Calculated properties

Q: What does PBE+D3 give for triclinic Cd$_2$B$_2$O$_5$ (P$\bar{1}$, no. 2) (+0.5% biaxial strain in the (010) plane)?
A: The conduction-band effective mass is 0.44 m₀.

Task: estimate the rev-vdW-DF2 result for Ge2SbGaTe5 (P3m1) (-0.8% biaxial strain in the (0001) plane).
Answer: unit-cell edge length a 4.161 Å, unit-cell parameter c 16.92 Å, theoretical density 6.379 g/cc, average nearest-neighbor distance ⟨d$_{NN}$⟩ 2.920 Å, minimum distance from Te to its nearest neighbors 2.772 Å and largest Te–ligand distance in the first coordination shell 3.178 Å

Task: estimate the GFN1-xTB (tight binding) result for orthorhombic ordered Ge$_{0.875}$Si$_{0.125}$ (Pmm2, no. 25).
Answer: cell volume per atom 24 Å3/atom

Q: What does GGA-PBE give for trigonal Cu$_3$P (P$\bar{3}$m1, no. 164)?
A: The formation enthalpy is 0.0 eV atom⁻¹.
Experiment gives Cu3P (P63cm) a formation enthalpy of -36.2 kcal/mol (298 K).

Q: What does MACE-MPA-0 (machine-learned potential) give for rhombohedral Li$_2$IrFeO$_4$ (R$\bar{3}$m, no. 166) (at 3 GPa)?
A: The cell volume per atom is 10 Å3/atom.

Q: What does PBE0@PBE give for rhombohedral ordered Cd$_{0.5}$Zn$_{0.5}$SnO$_3$ (R3, no. 146)?
A: The calculated electronic band gap is 3.4 eV.

Q: What does vdW-DF-cx give for trigonal GeSc$_4$Te$_7$ (P$\bar{3}$m1, no. 164) (remark: doubtful: it includes the strain energy of another functional's geometry)?
A: The formation enthalpy is -1.0 eV atom⁻¹.

Q: What does LDA give for TiSi3Ge4 (P-43m)?
A: The formation enthalpy is 0.3 eV atom⁻¹.